DFT results

compound, symmetry, case, theory, calculated E_gap [eV]
VGaF3, No. 221, +2% isotropic strain within the (001) plane, HSE06, 1.81